| formula | symmetry | system | method | remark | result |
|---|---|---|---|---|---|
| Mn at the Rh(111)/TaN(0001) coincidence interface with Ta-terminated WC-type TaN | - | substituting for Rh 3.3 Å from the interface plane, one solute atom per 1.00 nm², matched at 16:13 surface cells, rotated by 13.9°, TaN strained by 1.5% and 1.5% | DFT (r2SCAN) | not checked against measurements; an idealized interface, with no sites tried inside the TaN | segregation energy from a substitutional site in bulk Rh (negative if bound) 0.02 eV |
| Bi4 cluster on Ta(110) | - | lowest form found, unreacted with the surface | DFT (PBEsol) | the same calculation in r2SCAN+rVV10 missed its lab check | binding energy per atom against isolated adatoms (positive if bound) 0.08 eV; energy to detach one atom as an isolated adatom 0.09 eV; binding energy per atom against free atoms (positive if bound) 4.50 eV; energy to split into adsorbed clusters of 2 and 2 atoms 0.11 eV |
| amorphous Si3N4 with 4.3 NH2 and 4.3 NH per nm² | - | reaction [C2H3O2]* + Mo(NtBu)2(NMe2)2 → NMe2* + [C2H3O2]Mo(NtBu)2(NMe2) (Mo(NtBu)2(NMe2)2 = bis(tert-butylimido)bis(dimethylamido)molybdenum) at a full inhibitor layer of acetic acid (bound by AcOH + NH2* → C2H3O2* + NH3; 4.3 per nm²), 1.16 nm² cell | r2SCAN+rVV10 | not checked against measurements; an unconfirmed saddle; its edge-sharing tetrahedra may be unusually reactive; one patch of a glass that a learned potential made; other bonds change too; the slab has a lower form | transition-state energy (relative to the separated reactants) 1.35 eV |
| bcc tungsten (332̄)/(1̄ 1̄ 14) grain boundary (Σ3, asymmetric tilt about [11̄0]) | - | - | PBEsol with spin–orbit coupling + Landauer transport | the same calculation in r2SCAN missed its lab check | specific resistance 1.53 fΩ m²; mean electron reflection probability (incident from the (33-2) grain) 54.4 %; mean electron reflection probability (incident from the (-1 -1 14) grain) 55.9 %; Landauer conductance per area 0.3594 ×10¹⁵ S/m² |
| 4H-silicon carbide | - | Si vacancy (V_{Si}), 4H polytype, charge -2, spin 1, on the quasi-cubic site of Si, about Cs symmetry, nucleus: Si with 4 C at 1.82 to 1.91 Å, 3.68 Å from the atom with the most spin, mean of 4 alike | r2SCAN on HSE06 geometries | not fully relaxed | net spin on the atom (in its Voronoi cell) 0.004 electrons |
| tantalum nitride | No. 187 | substrate-free layer, 0.72 nm thick, parallel to the (0001) plane, 5 atomic layers, both faces Ta-terminated | RPBE on rescaled r2SCAN geometries | functionals differ widely on its moments | largest atomic magnetic moment 0.00 μB |
| the reaction HF* → F* + H* on Si-terminated MnP-type RhSi(011) (axes b < a < c) | - | - | optB88-vdW//rev-vdW-DF2 | not checked against measurements | reaction energy (each species adsorbed separately) -1.68 eV |
| reaction Cu(hfac)(vtms)* → Cu(CF3C(O)CC(CF3)O)(vtms)* + H* on Al-terminated θ-CuAl2(001) | - | hfac: hexafluoroacetylacetonate, vtms: vinyltrimethylsilane, SiC5H12 | harmonic transition-state theory on RPBE//rev-vdW-DF2 | it probably has a faster way to split | log10 of the forward rate constant in s⁻¹ (200 °C) -8.1; log10 of the forward rate constant in s⁻¹ (300 °C) -4.4; log10 of the forward rate constant in s⁻¹ (400 °C) -1.8; log10 of the backward rate constant in s⁻¹ (300 °C, per site at unit coverages) 0.2; log10 of the reaction probability per collision from the gas (300 °C) -13.2 |